Computed values

When CV2 (space group P-3m1) (+1.8% shear strain between [0001] and [1-100]) is calculated with r2SCAN meta-GGA, the softest optical mode frequency at q = 0 (negative if unstable) is 206.7 cm^-1.

When InGaSTe (space group P-3m1, no. 164) is calculated with HSE06+D3(BJ), the softest optical mode frequency at q = 0 (negative if unstable) is 24.47 cm^-1.

When CaMn2P2 (space group P21/m, no. 11) is calculated with PET-OMat-S (machine-learned potential), the softest optical mode frequency at q = 0 (negative if unstable) is 116.3 cm^-1.

We ran GFN1-xTB (tight binding) on ordered Ga0.8In0.2As (space group I-4m2, no. 119) and found that its softest optical mode frequency at q = 0 (negative if unstable) is 28.97 cm^-1.

When SrCa2SSe2 (space group Immm, no. 71) (biaxial ε_∥ = -2.4%, (001) plane) is calculated with HSE06 hybrid DFT, the softest optical mode frequency at q = 0 (negative if unstable) is 111.0 cm^-1.

We ran GAM on ordered Mg0.25Cd0.75O (space group P-43m, no. 215) and found that its softest optical mode frequency at q = 0 (negative if unstable) is 90.51 cm^-1.

We ran r2SCAN meta-GGA on LaHf2Ni (space group P4/mmm, no. 123) and found that its softest optical mode frequency at q = 0 (negative if unstable) is 42.11 cm^-1.

When RbNaZnF6 (space group P312, no. 149) (with the lattice vectors of RbNaHgF6) is calculated with r2SCAN meta-GGA (remark: doubtful: a missing or small moment may come from starting with too little spin, or none), the softest optical mode frequency at q = 0 (negative if unstable) is 45.80 cm^-1.

When Mn3FeAl4 (space group P4/mmm, no. 123) (+3% biaxial strain parallel to (110), zero out-of-plane strain) is calculated with SevenNet-0 (machine-learned potential), the softest optical mode frequency at q = 0 (negative if unstable) is 68.41 cm^-1.

When Ag2GaAlS4 (space group I-4, no. 82) is calculated with r2SCAN meta-GGA, the softest optical mode frequency at q = 0 (negative if unstable) is 35.98 cm^-1 and the c-axis phonon thermal conductivity κ_ph at T = 300 K is 0.953 W/m-K.

We ran PET-OMAD-S (machine-learned potential) on Sc2Ni2Ge (space group Immm) (+3% biaxial strain in the (010) plane, other dimensions held) and found that its softest optical mode frequency at q = 0 (negative if unstable) is 94.14 cm^-1.

We ran optB86b-vdW on HfTe (space group I41md) and found that its softest optical mode frequency at q = 0 (negative if unstable) is 92.60 cm^-1.